r2SCAN+rVV10 gives BiBrCl2 in Cm a hole DOS mass mdh of 3.1 m₀, a valence band effective density of states Nv at 300 K of 1.4e+20 cm⁻³ and a VB1–VB2 splitting of 0.05 eV.
r2SCAN+rVV10 gives In4Te3Se in Pmn21 a hole DOS mass mdh of 0.80 m₀, a valence band effective density of states Nv at 300 K of 1.8e+19 cm⁻³ and a VB1–VB2 splitting of 0.00 eV.
r2SCAN+rVV10 gives Tl2O2BrCl in Pmm2 a hole DOS mass mdh of 7.1 m₀, a valence band effective density of states Nv at 300 K of 4.7e+20 cm⁻³ and a VB1–VB2 splitting of 0.00 eV.
r2SCAN+U+rVV10 gives BaAg2MnBr8 in P-1 a hole DOS mass mdh of 8.4 m₀, a valence band effective density of states Nv at 300 K of 6.1e+20 cm⁻³ and an energy offset ΔE to the next same-spin valence band of 0.06 eV.
r2SCAN+rVV10 predicts that KOsOCl4 in C2/m has a hole DOS mass mdh of 5.7 m₀, a valence band effective density of states Nv at 300 K of 3.4e+20 cm⁻³ and an energy offset ΔE to the next same-spin valence band of 0.03 eV.
r2SCAN+U+rVV10 predicts that manganese(III) chloride (MnCl3) in P-1 has a hole DOS mass mdh of 18 m₀, a valence band effective density of states Nv at 300 K of 2e+21 cm⁻³ and an energy offset ΔE to the next same-spin valence band of 0.23 eV.
r2SCAN+rVV10 predicts that LaYNBr3 in C2/m has a hole DOS mass mdh of 6.3 m₀, a valence band effective density of states Nv at 300 K of 4e+20 cm⁻³ and a VB1–VB2 splitting of 0.31 eV.
r2SCAN+U+rVV10 gives BrITi in Pmn21 a hole DOS mass mdh of 7.5 m₀, a valence band effective density of states Nv at 300 K of 5.1e+20 cm⁻³ and an energy offset ΔE to the next same-spin valence band of 0.01 eV.
r2SCAN+rVV10 predicts that SrB2O(OH)6·2H2O in P-1 has a hole DOS mass mdh of 14 m₀, a valence band effective density of states Nv at 300 K of 1.3e+21 cm⁻³ and a VB1–VB2 splitting of 0.02 eV.
r2SCAN+rVV10 gives C20H20CdN2O8 in P-1 a hole DOS mass mdh of 11 m₀, a valence band effective density of states Nv at 300 K of 9.4e+20 cm⁻³ and a VB1–VB2 splitting of 0.90 eV.
r2SCAN+rVV10 predicts that C15H10AgN5O4 in P21 has a hole DOS mass mdh of 8.5 m₀, a valence band effective density of states Nv at 300 K of 6.2e+20 cm⁻³ and a VB1–VB2 splitting of 0.00 eV.
r2SCAN+rVV10 predicts that HoITe in Pmmn has a hole DOS mass mdh of 1.1 m₀, a valence band effective density of states Nv at 300 K of 2.9e+19 cm⁻³ and a VB1–VB2 splitting of 0.14 eV.
r2SCAN+rVV10 gives CaTeO3 in Pca21 a hole DOS mass mdh of 2.7 m₀, a valence band effective density of states Nv at 300 K of 1.1e+20 cm⁻³ and a VB1–VB2 splitting of 0.05 eV.
r2SCAN+rVV10 gives Cl4OOsTl in C2/m a hole DOS mass mdh of 1.1 m₀, a valence band effective density of states Nv at 300 K of 3e+19 cm⁻³ and an energy offset ΔE to the next same-spin valence band of 0.06 eV.
r2SCAN+rVV10 predicts that PdSO3 in P21/m has a hole DOS mass mdh of 2.7 m₀, a valence band effective density of states Nv at 300 K of 1.1e+20 cm⁻³ and a VB1–VB2 splitting of 0.00 eV.
r2SCAN+rVV10 predicts that mercury selenide (HgSe) in Pnma has a hole DOS mass mdh of 0.64 m₀, a valence band effective density of states Nv at 300 K of 1.3e+19 cm⁻³ and a VB1–VB2 splitting of 0.04 eV.
r2SCAN+rVV10 gives HAs2PO6 in P21/c a hole DOS mass mdh of 2.1 m₀, a valence band effective density of states Nv at 300 K of 7.9e+19 cm⁻³ and a VB1–VB2 splitting of 0.14 eV.
r2SCAN+rVV10 gives F8Hg2K in C2/m a hole DOS mass mdh of 12 m₀, a valence band effective density of states Nv at 300 K of 1.1e+21 cm⁻³ and an energy offset ΔE to the next same-spin valence band of 1.27 eV.
r2SCAN+rVV10 gives GeOSe in P21/c a hole DOS mass mdh of 4.5 m₀, a valence band effective density of states Nv at 300 K of 2.4e+20 cm⁻³ and a VB1–VB2 splitting of 0.14 eV.
r2SCAN+rVV10 gives ZrGeSe3S in Cmc21 a hole DOS mass mdh of 0.67 m₀, a valence band effective density of states Nv at 300 K of 1.4e+19 cm⁻³ and a VB1–VB2 splitting of 0.53 eV.
r2SCAN+rVV10 gives Zn2P2Se6 in C2/m a hole DOS mass mdh of 1.3 m₀, a valence band effective density of states Nv at 300 K of 3.8e+19 cm⁻³ and a VB1–VB2 splitting of 0.40 eV.
r2SCAN+rVV10 gives C14H11O4Rb in C2/c a hole DOS mass mdh of 3.4 m₀, a valence band effective density of states Nv at 300 K of 1.6e+20 cm⁻³ and a VB1–VB2 splitting of 0.00 eV.
r2SCAN+rVV10 predicts that beta-Bi5IO7 has a hole DOS mass mdh of 6.7 m₀, a valence band effective density of states Nv at 300 K of 4.4e+20 cm⁻³ and a VB1–VB2 splitting of 0.05 eV.
r2SCAN+rVV10 predicts that At2Cr in C2/m has a hole DOS mass mdh of 5.2 m₀, a valence band effective density of states Nv at 300 K of 3e+20 cm⁻³ and an energy offset ΔE to the next same-spin valence band of 0.56 eV.